Computed values

Within PET-OMAD-S (machine-learned potential), Ca6Cu6AsP3Sb2 (P-6) is found to have an enthalpy of formation of -0.7 eV atom⁻¹.
HgB₂C₈N₈ (P-3m1) was studied in HSE06+D3(BJ), where its calculated largest gap near E_F equals 6.405 eV and its calculated gap between the highest occupied and lowest unoccupied levels equals 6.405 eV.
Ti substituting for Zr (next to 6 Al, 7 Au and 1 Ni) in Zr2NiAu3Al2 (P3m1) (12.5% Ti) was studied in BEEF-vdW, where its electronic DOS in a window of about ±0.4 eV centered on the Fermi energy equals 0.532 states/eV per atom.
Ta₂NbW₂Mo₂ (Amm2) was studied in DFT-PBEsol, where its enthalpy of formation equals -0.1 eV atom⁻¹.